Calculated properties

1. Hf(10-10) [P6_3/mmc]/BN(110) [F-43m] interface: r²SCAN+rVV10 (remark: this method failed a lab check: work of separation) separation work 2.62 J m-2
2. PdTe(10-10) [P6_3/mmc]/BaZrO3(110) [Pm-3m] interface: r²SCAN+rVV10 (remark: this method failed a lab check: work of separation) separation work 0.606 J m-2
3. Co(0001) [P6_3/mmc]/Na2Te(111) [Fm-3m] interface: r²SCAN+rVV10 (remark: this method failed a lab check: work of separation) separation work 0.653 J m-2
4. SnSe(100) [Pnma]/BaCu2Se2(001) [Pnma] interface: r²SCAN+rVV10 separation work 0.627 J m-2, shortest film–substrate distance 2.45 angstrom, interface dipole Δ -1.38 eV
5. Co(0001) [P6_3/mmc]/NbN(10-10) [P-6m2] interface: r²SCAN+rVV10 separation work 2.86 J m-2, shortest film–substrate distance 1.91 angstrom, contact potential difference -0.391 eV
6. Ru7B3(11-20) [P6_3mc]/ZnF2(100) [P4_2/mnm] interface: r²SCAN+rVV10 (remark: this method failed a lab check: work of separation) separation work 1.03 J m-2
7. KCl(110) [Fm-3m]/LaAlO3(110) [Pm-3m] interface: r²SCAN+rVV10 separation work 0.492 J m-2, shortest film–substrate distance 2.60 angstrom, interface dipole Δ -1.70 eV
8. BaF2(111) [Fm-3m]/TiS2(0001) [P-3m1] interface: r²SCAN+rVV10 separation work 0.266 J m-2, shortest film–substrate distance 2.81 angstrom, interface dipole Δ -0.369 eV
9. BaF2(111) [Fm-3m]/CaCrO4(100) [I4_1/amd] interface: r²SCAN+rVV10 separation work 0.667 J m-2, shortest film–substrate distance 2.16 angstrom, interface dipole Δ 0.123 eV
10. SrO(100) [Fm-3m]/Ba2ZrS4(001) [I4/mmm] interface: r²SCAN+rVV10 separation work 0.652 J m-2, shortest film–substrate distance 2.66 angstrom, interface dipole Δ -1.14 eV
11. Ir(111) [Fm-3m]/ScPt(111) [Pm-3m] interface: r²SCAN+rVV10 separation work 3.76 J m-2, shortest film–substrate distance 2.68 angstrom, contact potential difference 1.29 eV
12. TiSe2(0001) [P-3m1]/HfN(100) [Fm-3m] interface: r²SCAN+rVV10 separation work 1.96 J m-2, shortest film–substrate distance 2.70 angstrom, contact potential difference 3.45 eV
13. La2O2S(01-11) [P-3m1]/LaCuOSe(101) [P4/nmm] interface: r²SCAN+rVV10 separation work 0.594 J m-2, shortest film–substrate distance 2.31 angstrom, interface dipole Δ -0.675 eV
14. ZnF2(110) [P4_2/mnm]/MgF2(110) [P4_2/mnm] interface: r²SCAN+rVV10 separation work 1.63 J m-2, shortest film–substrate distance 1.97 angstrom, interface dipole Δ 0.0715 eV
15. Ru5Si3(110) [Pbam]/Mg3Sb2(0001) [P-3m1] interface: r²SCAN+rVV10 (remark: this method failed a lab check: work of separation) separation work 2.61 J m-2
16. ZnF2(110) [P4_2/mnm]/AlP(110) [F-43m] interface: r²SCAN+rVV10 separation work 1.53 J m-2, shortest film–substrate distance 1.73 angstrom, interface dipole Δ 0.411 eV
17. LaCuO3(11-20) [R-3c]/BaPd(010) [Cmcm] interface: r²SCAN+rVV10 separation work 2.43 J m-2, shortest film–substrate distance 2.09 angstrom, contact potential difference 3.89 eV
18. WP2(010) [Cmc2_1]/MoP2(010) [Cmc2_1] interface: r²SCAN+rVV10 separation work 3.50 J m-2, shortest film–substrate distance 2.50 angstrom, contact potential difference 0.108 eV
19. RbLuS2(10-14) [R-3m]/LaBr3(10-10) [P6_3/m] interface: r²SCAN+rVV10 separation work 0.340 J m-2, shortest film–substrate distance 2.82 angstrom, interface dipole Δ -1.11 eV
20. Tm(10-11) [P6_3/mmc]/Li2ZrF6(10-10) [P-31m] interface: r²SCAN+rVV10 (remark: this method failed a lab check: work of separation) separation work 0.797 J m-2
21. InSb(110) [F-43m]/ScAuSn(110) [F-43m] interface: r²SCAN+rVV10 separation work 1.84 J m-2, shortest film–substrate distance 2.78 angstrom, interface dipole Δ -0.254 eV
22. Fm-3m Au(110) on R-3m CaGa2As2(11-20): r²SCAN+rVV10 (remark: this method failed a lab check: work of separation) separation work 1.66 J m-2
23. Li3PO4(100) [Pnma]/Cu2CdSiS4(110) [Pmn2_1] interface: r²SCAN+rVV10 separation work 0.376 J m-2, shortest film–substrate distance 2.34 angstrom, interface dipole Δ -0.658 eV
24. BaSiN2(010) [Cmce]/GdScO3(100) [Pnma] interface: r²SCAN+rVV10 separation work 0.719 J m-2, shortest film–substrate distance 2.59 angstrom, interface dipole Δ -1.75 eV